Calculated properties

Compound & Symmetry & Method & Remark & Mixing energy relative to Pd$_{3}$Ag and Pt$_{3}$Ag in the Cmmm structure [meV/atom] \\
\hline
monoclinic Pd$_{3}$Pt$_{3}$Ag$_{2}$ & C2/m & BEEF-vdW & doubtful & -4.182 \\